Calculated properties

crystal	case	theory	remark	base-10 logarithm of the defect diffusivity in cm²/s at 100 °C in the +1 charge state	base-10 logarithm of the defect diffusivity in cm²/s at 200 °C in the +1 charge state	base-10 logarithm of the defect diffusivity in cm²/s at 300 °C in the +1 charge state	base-10 logarithm of the defect diffusivity in cm²/s at 400 °C in the +1 charge state
hydrogen interstitial in low-density a-InGaZnO4 with a density of 5.24 g cm⁻³	168-atom sample no. 5	DD-PBE0 + transition-state theory with r2SCAN prefactors	a learned potential made the glass; the activation energy is too high, to judge by measurements	-15.8	-12.8	-10.9	-9.5
H at an interstitial site in amorphous In-Mg oxide (In:Mg = 5:1 at. ratio)	145-atom sample no. 4	HSE06 + transition-state theory with r2SCAN prefactors	a learned potential made the glass; the activation energy is too high, to judge by measurements on In-Ga-Zn oxides	-14.0	-11.4	-9.7	-8.5